DFT results

formula & case & theory & remark & O 1s binding energy shift in the initial-state approximation, relative to the O mean in the pristine film [eV] & initial-state O 1s core-level binding energy shift relative to the same atom in the defect-free structure [eV] \\
\hline
amorphous-phase Ga₂O₃ & O atom (neighbours Ga at 1.85 Å (which has 4 O), Ga at 1.91 Å (3 O), Ga at 1.92 Å (4 O); 2.61 Å from the defect) at interstitial H (charge -1; as H on metal; nearest metals Ga at 1.5 Å, Ga at 2.2 Å, Ga at 2.7 Å, Ga at 2.8 Å and Ga at 2.9 Å) & r²SCAN & not checked against measurements; a learned potential made the glass; usually not the lowest form at this charge; without the cell's charged background, about 0.2 eV higher per unit of positive charge; with the core hole its sign may differ & 0.07 & 0.47 \\
amorphous gallium-zinc oxide (1:2 Ga:Zn) & O atom (bonded to 4 Zn; 3.58 Å from the defect) at interstitial H (charge -1; as a hydroxyl; nearest metals Zn at 2.5 Å, Ga at 2.5 Å, Zn at 2.6 Å, Zn at 2.7 Å and Zn at 3.0 Å) & r²SCAN & not checked against measurements; a learned potential made the glass; metals trap two of the electrons, and in HSE06 such forms are almost never as stable as charge +1; includes a lasting rearrangement of the glass; without the cell's charged background, about 0.2 eV higher per unit of positive charge; with the core hole its sign may differ & -0.07 & 0.52 \\